DFT results

- scheelite-type scandium vanadate, wavelength: 589: HSE06 with independent particles, at long wavelengths long-wavelength refractive index (HSE06-IPA) 2.25, zero-frequency IPA birefringence from the HSE06 band structure 0.166
- Ca9SiSb2N2 in P-3m1, no. 164, wavelength: 589: HSE06 with independent particles, at long wavelengths long-wavelength refractive index (HSE06-IPA) 3.14, zero-frequency IPA birefringence from the HSE06 band structure 0.010
- HgCd3Te4 in P-43m, wavelength: 830: HSE06 with independent particles, at long wavelengths long-wavelength refractive index (HSE06-IPA) 2.73, zero-frequency IPA birefringence from the HSE06 band structure 0.000